Computed values

Crystal	Space group	System	Method	Remark	Result
MgGaAlTe$_{2}$Se$_{2}$	C2, No. 5	-	the study of doping limits (r2SCAN+rVV10, against HSE06's band edges)	-	p-type doping limit above the valence-band top 0.77 eV; n-type doping limit below the conduction-band bottom 1.01 eV; lower doping limit 0.77 eV
K$_{4}$SiSeS$_{3}$	P$\bar{4}$3n, No. 218	-	HSE	-	computed band gap 4.10 eV
Y$_{3}$Sc$_{7}$O$_{14}$ (yttrium scandium oxide)	Cm, No. 8	(10$\bar{3}$) face	r²SCAN	-	surface energy 1.39 J/m2
SrHfF$_{6}$ (strontium hafnium fluoride)	Fm$\bar{3}$m, No. 225	-	HSEsol	-	magnetic moment 0.00 μB/atom
intermetallic Nb$_{3}$GaAl$_{8}$	Immm, No. 71	-	GGA-PBEsol	-	shear modulus 109 GPa; Young's modulus 258 GPa
Ag$_{3}$BS$_{3}$	R3c, No. 161	-	HSE	-	computed least direct gap 1.59 eV; computed band gap with spin-orbit coupling 1.59 eV
Cu$_{2}$Ni$_{2}$Te$_{5}$Se	Pmmn, No. 59	-	r²SCAN	-	magnetic moment 0.00 μB/atom
Rb$_{3}$AuSe$_{2}$ (rubidium gold selenide)	R$\bar{3}$c, No. 167	(10$\bar{1}$1) face	r2SCAN+rVV10	-	surface energy 0.38 J/m2
Ga$_{2}$Ge$_{2}$AsTe	P$\bar{3}$m1, No. 164	-	HSE	-	computed least direct gap 0.62 eV
Ce$_{7}$O$_{12}$ (cerium oxide)	R$\bar{3}$, No. 148	-	r²SCAN	the magnetic order is undecided	largest atomic moment 0.58 μB; magnetisation 0.16 T; size of the spin polarisation at Fermi level 100 %; lead of parallel spins over the best other order 5 meV per magnetic atom
Hf$_{2}$CI$_{2}$	P$\bar{3}$c1, No. 165	-	r2SCAN+rVV10	-	volume 22.8 Å³/atom
Co4Ga3Al	I4/mmm	-	r²SCAN	-	density 8.47 g/cm³; energy above competing phases 0 meV/atom; cohesive energy 4.15 eV/atom; states at Fermi level 0.30 per eV per atom